Calculations on C2H5CuINS in P31c with r²SCAN+rVV10 yield a mean Bader basin volume (N) of 17.1 Å³, a mean Bader basin volume (H) of 5.1 Å³, a mean Bader basin volume (Cu) of 15.3 Å³, a mean Bader basin volume (C) of 9.5 Å³, a mean Bader basin volume (S) of 25.2 Å³ and a mean Bader basin volume (I) of 45.1 Å³.